Computed values

Task: estimate the r2SCAN, averaged at 300 K result for Cu$_2$SrSiSe$_4$ (space group No. 23).
Answer: mean hole mass 0.439 mₑ